Calculated properties

r2SCAN+rVV10 gives the reaction HfCp(NMe2)3 → C11H22HfN3* + H* (by C-H scission; HfCp(NMe2)3 = (cyclopentadienyl)tris(dimethylamido)hafnium) at a full inhibitor layer of hexafluoroacetylacetone (enol) (bound by Hhfac → C5HO2F6* + ½ H2; 2.0 per nm²), less one molecule per cell, on bare W(110) (1.48 nm² cell) (remark: an unconfirmed saddle) a transition-state Bader charge of the reacting W atom of 0.28 e, a transition-state Bader charge of the reacting C atom of -0.58 e and a transition-state Bader charge of the reacting H atom of -0.09 e.